Calculated properties

harmonic transition-state theory on rev-vdW-DF2 run on H-transfer step from adsorbed CH2COH to the Ni(111) surface, CH2COH* → CHCOH* + H* (remark: this method missed its lab check on barriers; the saddle is mainly another motion than the bond's breaking) finished: 200 °C forward rate constant, log10(k/s⁻¹) = 10.8, 300 °C forward rate constant, log10(k/s⁻¹) = 11.1, 400 °C forward rate constant, log10(k/s⁻¹) = 11.4, log10(k_rev/s⁻¹) at 300 °C, per site at unit coverages = 4.9
harmonic transition-state theory on rev-vdW-DF2 run on O-transfer step from adsorbed CH3CO to the Pt(111) surface, CH3CO* → CH3C* + O* (remark: this method missed its lab check on barriers) finished: 200 °C forward rate constant, log10(k/s⁻¹) = -8.8, 300 °C forward rate constant, log10(k/s⁻¹) = -5.1, 400 °C forward rate constant, log10(k/s⁻¹) = -2.5, log10(k_rev/s⁻¹) at 300 °C, per site at unit coverages = -1.8
r2SCAN meta-GGA run on zinc-blende GaN doped with 12.5% Mg on the cation sublattice and compensated by 4.17% vacancies on the N sublattice, fully relaxed Ga42Mg6N46 supercell, one special quasi-random structure (remark: not checked against measurements) finished: energy difference from the wurtzite phase, E − E_wurtzite = 28.8 meV per formula unit
optB88-vdW//rev-vdW-DF2 run on the reaction SiH2F2* → SiHF2* + H* on Si-terminated C54-TiSi2(111) (remark: the same calculation in rev-vdW-DF2 missed its lab check; the path may rise further; only an estimate, as no saddle converged) finished: activation energy (E_a) relative to the adsorbed reactant state = 0.03 eV, transition-state energy referenced to the vapour-phase reactant = -0.30 eV
r²SCAN+rVV10 run on Br adatom on H-terminated Si(100)-(2×1) (one H per dimer atom), 0.85 adsorbates per nm² (remark: a bond of the surface opens) finished: slab deformation energy = 2.47 eV, interaction energy of adsorbate and substrate frozen in their adsorbed geometries = -3.98 eV, nonlocal dispersion contribution to the adsorption energy = -0.15 eV, change in zero-point energy upon adsorption = 0.02 eV, maximum harmonic frequency of the adsorbate = 136 1/cm
HSE06 on r²SCAN geometries run on a-InGaZnO4 obtained at a quenching rate of 270 K ps⁻¹, O atom (bonded to 1 In, 1 Ga and 1 Zn; 3.46 Å from the defect) at an O vacancy (charge +2; the missing O was bonded to 2 Ga and 1 Zn; nearest metals Ga at 2.1 Å, Ga at 2.7 Å, Zn at 2.7 Å, Ga at 3.4 Å and Zn at 3.9 Å) (remark: such values missed their lab check; a learned potential made the glass; the sign means little, as η is near 1) finished: C_Q(¹⁷O) = 2.52 MHz
ωB97X-D3(BJ) run on gaseous GaCl2(OCH2CF3)⁺, doublet, cation of: dichloro(2,2,2-trifluoroethoxo)gallium finished: distance from the gallium centre to a ligand chlorine atom = 2.061 angstrom, r(Ga-O) = 2.056 angstrom, Cl-Ga-Cl bond angle = 147 °, smallest Cl–Ga–O valence angle = 103 °, largest ∠Cl–Ga–O = 105 °
r2SCAN meta-GGA run on single interstitial Mo atom in a-GeSe2, defect charge 0, ensemble average over cells (remark: not checked against measurements; a learned potential made the glass; an electronic state is unsure; the guest binds to a flaw of the glass in some cells; a lower path may be missing; a saddle is unconfirmed) finished: migration energy barrier to a distance of 10 Å, referenced to the lowest site = 3.38 eV
r²SCAN+rVV10 with PBEsol's Born charges and ε∞ run on a (001) superlattice of rutile TiO2 and ZrO2, 3 and 1 cation planes in turn, stress-free, space group Imma, the ideal rutile cell's axes a ≤ b, single domain at 0 K and fixed strain (remark: this method missed its lab check; undoped rutile TiO2 comes out much too soft) finished: mean static dielectric constant ε_0 = 133, zero-frequency relative permittivity along the layer normal = 265, static dielectric constant along a = 66.2, b-axis static k value = 66.2, static ε_r along c = 265
PBEsol on HSE06 geometries run on all-amorphous HfO2-on-InGa3Zn2O8 stack, model's only O atom bonded to one Hf, one In and one Zn in the amorphous InGa3Zn2O8 in a stack (remark: atoms' shifts narrowly missed their lab check; one small model of the interface) finished: initial-state O 1s chemical shift referenced to the mean peak position inside the amorphous InGa3Zn2O8 layer = -0.60 eV
LAK with a full core hole on r²SCAN geometries run on amorphous In-Ga-Zn oxide (In:Ga:Zn = 3:1:1), O atom (of a hydroxyl; neighbours In at 2.24 Å (which has 5 O), In at 2.33 Å (6 O), In at 2.37 Å (6 O), Zn at 2.49 Å (5 O); H at 0.972 Å; 0.97 Å from the defect) at interstitial H (charge +1; as a hydroxyl; nearest metals Zn at 2.5 Å, In at 2.7 Å, Zn at 2.7 Å, In at 2.8 Å and Zn at 2.8 Å), 1 eV broadening, energy scale calibrated to ZnO's measured peak (remark: not checked against measurements; a learned potential made the glass) finished: O K-edge absorption cross section at the 1st of 2 peaks = 1.36 Mb, O K-edge XANES peak height (absolute cross section, 2nd of 2 peaks) = 0.91 Mb
rev-vdW-DF2 run on the reaction CF3C(O)2CHC(CF3)O* → CHC(CF3)O* + CF3C(O)O* on Cu(111) finished: C···C distance in the TS, breaking bond = 1.95 angstrom, magnitude of the imaginary frequency at the transition state in the rigid-slab approximation = 319 1/cm, net adsorbate charge at the transition state from Bader analysis = -1.70 e, E_ZPE(TS) − E_ZPE(IS) = -0.07 eV
transition-state theory on HSE06-D3(BJ)//r²SCAN+rVV10 run on Cu2O(100) with 5.6 bridging OH per nm² (a model of copper's native oxide), MoOF4 adsorbed, 1.43 nm² cell (remark: not checked against measurements; an electron probably moves on adsorption) finished: Arrhenius activation energy of molecular desorption at 250 °C = 1.41 eV, log10 of the molecular desorption rate constant in s⁻¹ at 150 °C = 0.4, log10 of the molecular desorption rate constant in s⁻¹ at 250 °C = 3.6, log10 of the molecular desorption rate constant in s⁻¹ at 350 °C = 5.8, log10 of the molecular desorption rate constant in s⁻¹ at 450 °C = 7.3
LAK on r²SCAN geometries run on amorphous Ga-Zn oxide (Ga:Zn = 1:2), O atom (bonded to 4 Zn; 3.93 Å from the defect) at an O vacancy holding two H (charge +2; as one H on metal and a hydroxyl; the missing O was bonded to 2 Ga and 1 Zn; nearest metals Ga at 1.8 Å, Ga at 1.9 Å, Zn at 2.3 Å, Zn at 2.7 Å and Zn at 3.6 Å) (remark: such values missed their lab check; a learned potential made the glass) finished: C_Q(¹⁷O) = -1.58 MHz
r²SCAN+rVV10 run on single rhodium adatom on Rh(111) under a 3% biaxial tensile strain (remark: not checked against measurements; functionals disagree on its spin; the slab's magnetism may be an artefact) finished: adatom migration barrier for hopping in the most favorable direction = 0.228 eV
r²SCAN+rVV10//rev-vdW-DF2 run on net deposition reaction MoCl5 (g) + 5⁄4 CH3OH (g) -> Mo (s) + 5⁄4 CO (g) + 5 HCl (g) (remark: this method missed its lab check, putting depositions too far uphill) finished: electronic energy of reaction = 3.01 eV, ΔG_rxn (200 °C, each gas at 1 bar) = -0.02 eV, ΔG_rxn (300 °C, each gas at 1 bar) = -0.54 eV, ΔG_rxn (400 °C, each gas at 1 bar) = -1.06 eV